DFT results

Li2CdSiO4 (C2/m, #12), -1.2% equibiaxial strain in (001) | PBEsol | lattice constant a 9.557 Å | unit-cell parameter b 2.793 Å | unit-cell parameter c 5.719 Å | density 4.774 g/cm^3 | average nearest-neighbor distance 1.895 Å | minimum first-shell distance around Si 1.769 Å
AlInN2 (P4/nmm, #129) | PBE | bulk modulus B 178 GPa